DFT results

AlSe (aluminum monoselenide), isolated sheet, both in-plane lattice constants changed by -1% by MACE-MPA-0 (machine-learned potential) → lowest Γ-point phonon frequency excluding acoustic modes (imaginary reported as negative) 61.39 cm^-1
Ca$_{4}$Sn$_{2}$S$_{3}$O$_{5}$ (space group #6), +1% (001) biaxial strain, out-of-plane dimension fixed by HSE06 → avg. NN distance r$_{NN}$ 2.272 Å, smallest first-neighbour distance of calcium 2.267 Å, longest Ca–X distance (X = first-shell neighbor) 2.813 Å
FeAl (space group Pm-3m), -2% uniaxial strain along [110] by HISS (remark: doubtful: the cells may be in different spin or electronic states, so their differences needn't come from the stated change) → magnetization M 0.5 μB per atom
ScV$_{2}$B$_{6}$ (space group #191), ordered, space group P6/mmm, 42% unlike pairs by HSE06 → calculated band-gap energy 0.0 eV
Mn$_{2}$GeBr$_{6}$ (space group #12) by r²SCAN+rVV10 → atomic volume 28 A^3/atom
C$_{10}$H$_{6}$Cl$_{2}$N$_{2}$S$_{2}$ (space group #2), P = 1 GPa by HSE06+D3 → lattice constant a 6.069 Å, lattice parameter b 7.294 Å, lattice constant c 12.36 Å, mass density 1.815 g/cm3, avg. NN distance r$_{NN}$ 1.297 Å, smallest first-neighbour distance of nitrogen 1.291 Å
CsLiO$_{2}$ (space group #15) by sX-LDA → calculated E$_{g}$^dir 4.138 eV
PdRuSi$_{2}$ (space group #99) by HSE06 → mean density of states in a window of roughly ±0.2 eV centred on E$_{F}$ 0.374 states/eV per atom, average v$_{F}$ 3.085 10⁵ m/s
Zr$_{2}$TiBi (space group #63), under uniaxial strain of -2.25% in the [001] direction by PET-OMat-S (machine-learned potential) (remark: doubtful: it relaxed to a cell whose proportions differ from the given one's by over 8%) → E(ε) − E(0) 1.276 meV atom⁻¹, applied uniaxial stress (σ > 0 for tension) -0.795 GPa
ScCoTiSi$_{2}$ (space group #12), +1% (100) biaxial strain by r²SCAN → atomic volume 15 A^3/atom
Ga5C3N (space group P63mc), on the lattice of Al5C3N by r²SCAN → calculated band-gap energy 0.8 eV
Hf$_{2}$FeNi$_{9}$ (space group #123) by r²SCAN → magnetization M 0.4 μB per atom